Calculated properties

DFT (PBE) predicts that Au4 Be1 O6 (space group R-3m, no. 166) has a formation enthalpy of -0.34 eV atom⁻¹.